crystal; symmetry; system; theory; remark; result
Sc₆Cr₈Rh₇Ga₈; Fm3̄m; -; PBE; -; a-axis lattice constant 12.26 angstrom
ordered In₀.₇₅Ga₀.₂₅N; Pm; +2% (010) biaxial strain; PET-MAD-S 1.6+D3(BJ) (machine-learned potential); -; mean atomic volume 14.6 Å³/atom
ordered Cd₀.₅Hg₀.₅Se; P4̄m2; -; HSE06; -; computed Eg 0.68 eV
ordered W₀.₅Mo₀.₅S₂; -; nanosheet, ε_biax = +1.5% in plane; PET-OMAD-S (machine-learned potential); without LO-TO splitting; maximum zone-center phonon frequency (no LO-TO splitting) 444 cm^-1
Al6P5As; R3; -; GFN1-xTB (tight binding); -; mean atomic volume 21.4 Å³/atom
ZrMnCoAl; F4̄3m; -; PW91; -; magnetization M 0.24 μB/atom
Fe₃CoB₄; Pm; uniaxial strain ε = -2.4% along [010]; PBEsol; -; "a-axis lattice constant 3.954 angstrom; unit-cell edge length b 2.892 angstrom; lattice parameter c 5.345 angstrom; calculated density 7.327 g/cm^3; average nearest-neighbor distance 1.938 angstrom; minimum distance from B to its nearest neighbors 1.777 angstrom"
cubic perovskite CsCdF3; Pm-3m; -; PBEsol; -; computed smallest direct gap 4.422 eV